First-principles data

amorphous Si3N4 with 4.3 NH2 and 4.3 NH per nm², carrying the product of N-H* + Ru(C6H6)(chd) → N-Ru(C6H6)(chd·H)*, reaction Ru(C6H6)(chd·H)* + H2 → Ru(chd·H)(H2)* + C6H6 (with the co-reactant's H-H bond parted), simulation cell cross-section 1.16 nm²; r2SCAN+rVV10 (remark: one patch of a glass that a learned potential made; the precursor's own reaction is doubtful; the slab has a lower form); Bader charge of the reacting Ru atom at the transition state 0.84 e
bare Cu(111), reaction RuO4 → RuO3* + O* at a full inhibitor layer of trichloro(propyl)silane (bound by Si(nPr)Cl3 → SiC3H7Cl2* + Cl*; 2.0 per nm²), less one molecule per cell,, 1.48 nm² cell; r2SCAN+rVV10 (remark: the inhibitors move aside, over an unknown barrier); Bader charge of the reacting Ru atom at the transition state 1.49 e; Bader charge of the reacting O atom at the transition state -1.03 e